First-principles data

formula & space group & case & method & remark & transition level ε(-3/-4) measured from the VBM [eV] \\
\hline
HfO2 & Pca21, no. 29 & Al_Hf–Ta_Hf pair & r²SCAN & some electrons of Al_Hf–Ta_Hf(-3) may be the host's own; some electrons of Al_Hf–Ta_Hf(-4) may be the host's own; Al_Hf–Ta_Hf(-4) may not be converged & 4.53 \\